First-principles data

When ordered Cd₀.₅Zn₀.₅O (P4̄m2) (on the lattice of MgZnO2) is calculated with PBEsol, the minimum optical phonon frequency ω_min at the Γ point (imaginary modes negative) is 37.08 cm^-1.